Simulation summary

crystal  space group  functional  result  measured
WOSCl₂  Imm2  r2SCAN+rVV10  ρ_calc 4.28 g/cm^3; energy above the convex hull of competing phases 76 meV/atom; cohesive energy per atom 4.67 eV/atom  -
NaPtSb  P6₃mc  r2SCAN+rVV10  ρ_calc 9.54 g/cm^3; energy above the convex hull of competing phases 82 meV/atom; cohesive energy per atom 3.82 eV/atom; electronic DOS g(EF) 0.37 per eV per atom  -
Ni₃Si₆As₂P₇  Imm2  r2SCAN  ρ_calc 3.71 g/cm^3; energy above the convex hull of competing phases 35 meV/atom; cohesive energy per atom 4.23 eV/atom; electronic DOS g(EF) 0.21 per eV per atom  -
Hf₂BN  R3m  r2SCAN  ρ_calc 12.79 g/cm^3; energy above the convex hull of competing phases 37 meV/atom; cohesive energy per atom 7.30 eV/atom; electronic DOS g(EF) 0.39 per eV per atom  -
Ba(SCN)2  C2/m  r2SCAN  ρ_calc 2.66 g/cm^3; cohesive energy per atom 5.24 eV/atom  -
CaIn₄I₄Br₂  P4/mnc  r2SCAN+rVV10  ρ_calc 5.07 g/cm^3; cohesive energy per atom 2.93 eV/atom  -
Sr₂MgAl₃  R3̄m  r2SCAN  ρ_calc 3.09 g/cm^3; energy above the convex hull of competing phases 30 meV/atom; cohesive energy per atom 2.90 eV/atom; electronic DOS g(EF) 0.52 per eV per atom  -
CsCl-type rubidium hydride  -  r2SCAN+rVV10  ρ_calc 3.26 g/cm^3; energy above the convex hull of competing phases 20 meV/atom; cohesive energy per atom 1.84 eV/atom  RbH (Fm-3m): cohesive energy = 1.82 eV per atom; RbH (rock-salt, Fm-3m): density = 2.59 g/cm³